formula; method; remark; shortest bond from adsorbate C to surface Ti [Å]; shortest bond from adsorbate H to surface Ti [Å]; longest C-C bond length within the adsorbate [Å]; C-H bond length within the adsorbate [Å]
cyclo[CH2CH2CH2CHCHCH] adsorbed on Si/Ti-terminated Ti5Si3(0001); rev-vdW-DF2; the program warned about an electronic state; 2.30; 1.96; 1.55; 1.14